We ran rev-vdW-DF2 on gaseous Ru(C12H13)(C5H5) (C12H13 has SMILES C1=CC(CCc2ccc[cH-]2)=CC1) (from the crystal with space group P21/c, 4 formula units per primitive cell, hypothetical packing copied from the Fe analogue, an ordered model of a disordered crystal) and found that its dipole moment magnitude is 0.35 D and its mean bond length ⟨d(Ru–C)⟩ is 2.185 Å.
When gaseous TaClF4 is calculated with ωB97X-D3(BJ), the magnitude of the dipole moment is 0.63 D.
We ran ωB97M-V without VV10//ωB97X-D3(BJ) on gaseous ZrEt4 (name: tetraethylzirconium) and found that its permanent electric dipole moment is 0.22 D.
We ran scalar-relativistic r²SCAN on a neutral Ca atom interacting with a neutral Co atom in vacuum (lowest electronic state found, positive if the Co end is positive) and found that its dipole at 1.8 Å internuclear separation is -3.66 D and its dipole at 2 Å internuclear separation is -3.97 D.